First-principles data

With rVV10, we obtain for C2H6Zn (P21/c) a Zn-site bond length averaged over the 2 nearest neighbours of 1.952 Å.

Calculations on C16H10ZnN4S4 (C2) with rVV10 yield a Zn-site bond length averaged over the 2 nearest neighbours of 2.150 Å.